Within G0W0@r2SCAN, TiP2O7 (#7) (start: r²SCAN) is found to have a least direct gap by G0W0 from r2SCAN of 6.49 eV and an excess of the least direct gap over the band gap by G0W0 from r2SCAN of 0.02 eV. AgZnSi3AsP4 (#1) (temperature: 300, grain: 50) was studied in hybrid DFT (HSE06), where its lattice thermal conductivity along c at 300 K by the Boltzmann equation in HSE06 equals 10.92 W/(m K) and its share of the lattice thermal conductivity in HSE06 at 300 K that is left in grains of 50 nm equals 23 %. L12 ZrPt3 was studied in r2SCAN+rVV10, where its bulk modulus equals 251 GPa. Within Boltzmann equation in r2SCAN+rVV10, ottemannite Sn2S3 is found to have a share of the lattice thermal conductivity that is tunnelling between modes at 300 K by the Boltzmann equation in r2SCAN of 7.92 %, a mean width of the phonons, as a share of their frequency, at 300 K by the Boltzmann equation in r2SCAN of 2.37 % and a mean lattice thermal conductivity in r2SCAN with dispersion forces at 300 K of 2.05 W/(m K). The (010) surface of magnesium zinc bromide (MgZnBr4) (#14) was studied in DFT (r2SCAN), where its surface energy equals 0.07 J/m². pyrite-type MgF2 was studied in DFT (r2SCAN), where its lattice thermal conductivity along a at 300 K by the Boltzmann equation in r2SCAN equals 9.76 W/(m K), its lattice thermal conductivity along b at 300 K by the Boltzmann equation in r2SCAN equals 9.76 W/(m K), its lattice thermal conductivity along c at 300 K by the Boltzmann equation in r2SCAN equals 9.76 W/(m K), its free path beyond which half of the heat is carried at 300 K by the Boltzmann equation in r2SCAN equals 8.8 nm, its mean lattice thermal conductivity with one isotope of each element at 300 K by the Boltzmann equation in r2SCAN equals 9.86 W/(m K) and its share of the heat-carrying phonons' scattering that is by four-phonon collisions at 300 K by the Boltzmann equation in r2SCAN equals 6.3 %. Experiment gives MgF2 (P42/mnm) a thermal conductivity of 21 W/(m K) (single crystal, in the basal plane) and a thermal conductivity of 0.21 W/(cm K), or 21 W/(m K) (single crystal, along c, at 273 or 293 K). Li2BaTb2Sc2Te6 (#166) was studied in DFT (r2SCAN), where its redness a* less yellowness b* equals 31. The (001) surface of titanium tantalum boride (TiTaB2) (#11) was studied in DFT (r2SCAN), where its work function equals 3.50 eV.